## Ba$_{2}$Sr$_{2}$Ag (P4/mmm), fixed Ba$_{2}$Sr$_{2}$Cu cell
rMS-RPBEl results
DOS near E$_{F}$ (about ±0.2 eV): 0.984 states/eV per atom

## Ba$_{2}$YPdO$_{6}$ (Fm$\bar{3}$m)
r²SCAN+rVV10 results
DOS near E$_{F}$ (about ±0.2 eV): 0.838 states/eV per atom

## AlB2-type zirconium diboride, biaxial ε$_{∥}$ = +1%, (10$\bar{1}$0) plane
r²SCAN results
DOS near E$_{F}$ (about ±0.2 eV): 0.098 states/eV per atom
strain energy: 3.799 meV atom⁻¹
average of the two in-plane principal stresses (tension taken as positive): 5.811 GPa

## ZrNi$_{5}$ (Cmmm), fixed TiNi$_{5}$ cell
vdW-DF-cx results
DOS near E$_{F}$ (about ±0.2 eV): 0.877 states/eV per atom